Simulation summary

According to DFT-PBEsol, MgCd2ZnSSe3 (Pm) has a hole mass (harmonic mean over directions) of 0.264 m_e, a shear modulus (Hill average) of 18.02 GPa, a Young's modulus (Hill average) of 48.69 GPa, a Poisson's ratio (Hill average) of 0.351 and a longitudinal speed of sound in a polycrystal of 4.041 km/s.

According to DFT-PBEsol, lithium silver iodide (LiAg₃I₄) (#121) ((001) biaxial strain, ε = +3%) (remark: without LO-TO splitting) has a top optical phonon of 270 cm-1.

According to vdW-DF3-opt1, intermetallic Mg₃PdGa₂Al₃ (#189) has a density of states within about 0.2 eV of the Fermi level of 0.342 states/eV per atom.

At the DFT (r2SCAN) level, intermetallic NiSn (#63) shows an energy of formation of -0.10 eV/atom. As measured, NiSn (phase not stated) has a formation enthalpy of -62.7 kJ/mol, or -0.325 eV/atom (298 K).

According to hybrid DFT (HSE06), Sr2YFeO6 (Fm-3m) (remark: not the ground state) has a lowest optical phonon at the zone centre (negative if imaginary) of -123.2 cm⁻¹.

According to DFT-PBEsol, intermetallic TiNb₂Ga (#123) has a lowest optical phonon at the zone centre (negative if imaginary) of 152.8 cm⁻¹.

At the DFT-PBEsol level, indium aluminum antimonide (InAlSb₂) (#122) shows a theoretical smallest direct gap of 0.553 eV.

According to hybrid DFT (HSE06), Cd₈S₆TeSe (#6) (constrained to the Hg₈S₆TeSe lattice) has a theoretical smallest direct gap of 1.826 eV.

According to HSE03, cesium lanthanum indium iodide (CsLaIn₂I₆) (#146) ((0001) biaxial strain, ε = +1.6%) has a theoretical band gap of 2.94 eV.

According to hybrid DFT (HSE06), In3AlP3Sb (Pmm2) (+3% biaxial strain in the (100) plane, other dimensions held) has a lowest optical phonon at the zone centre (negative if imaginary) of 65.43 cm⁻¹.

According to hybrid DFT (HSE06), ZrMoSe4 (C2/m) has a density of states within about 0.2 eV of the Fermi level of 0.148 states/eV per atom, a spin polarisation near the Fermi level of 86.92 % and a largest spin moment on one atom of 1.862 μB.

At the DFT-PBEsol level, Na3IF2 (P-3m1) shows a mean electron mass of 0.44 m_e.

At the hybrid DFT (HSE06) level, intermetallic Sr₄Zn (#221) (constrained to the Sr₄Ag lattice) (remark: without LO-TO splitting) shows a top optical phonon of 148 cm-1.

At the GLLB-SC level, Pb₂SeBr₂ (#166) shows a mean electron mass of 0.33 m_e.

At the DD-RSH-CAM level, magnesium phosphide (MgP₂) (#33) shows a theoretical smallest direct gap of 2.533 eV.

At the hybrid DFT (HSE06) level, Ti3FeAl4 (P4/mmm) (on the lattice of Mn3FeAl4) (remark: doubtful: it relaxed to a cell whose proportions differ from the given one's by over 8%) shows a density of states within about 0.2 eV of the Fermi level of 0.467 states/eV per atom.